Calculated properties

RPBE on r2SCAN geometries predicts that indium diffusion by exchange with a vacancy in hafnium(IV) carbide (Fm-3m) (substitutional on the C site, paired with V_C) (remark: the same calculation in r2SCAN missed its lab check) has a diffusion activation energy at constant vacancy concentration of 3.31 eV.
r2SCAN predicts that Re migration by the vacancy mechanism in TaSi2 (P6222) (on Ta's site, paired with a vacancy of Ta) (remark: this method missed its lab check; an upper bound) has a diffusion activation energy at constant vacancy concentration of 5.59 eV.